Simulation summary

MgCuZn (space group I4mm) was studied in PET-OMAD-S (machine-learned potential) (remark: without LO-TO splitting), where its ω_max(Γ) equals 265 cm^-1. Within DFT-PBEsol, tetragonal NiHf₅ (space group P4/mmm) (remark: without LO-TO splitting) is found to have an ω_max(Γ) of 147 cm^-1. monoclinic ZnCd₃Se₃Te (space group Pm) (-1.6% biaxial strain in the (010) plane) was studied in DFT-PBEsol (remark: without LO-TO splitting), where its ω_max(Γ) equals 220 cm^-1. Within DFT-PBEsol, cubic PtNiHf₆ (space group Pm-3) (remark: without LO-TO splitting) is found to have an ω_max(Γ) of 210 cm^-1. CsCl-type RuTi (+6.75% shear strain between [001] and [110]) was studied in optB86b-vdW (remark: without LO-TO splitting), where its ω_max(Γ) equals 248 cm^-1. tetragonal RhFeBaP₂ (space group I-4m2) (+0.5% uniaxial strain along [001]) was studied in DFT-HSE06 (remark: without LO-TO splitting), where its ω_max(Γ) equals 413 cm^-1. Within DFT (LDA), orthorhombic AlInB₂P₄ (space group Pmm2) (remark: without LO-TO splitting) is found to have an ω_max(Γ) of 660 cm^-1. hexagonal SnCu₃ (space group P6₃/mmc) (-2% biaxial strain in the (0001) plane) was studied in PET-OMAD-S (machine-learned potential) (remark: without LO-TO splitting), where its ω_max(Γ) equals 214 cm^-1.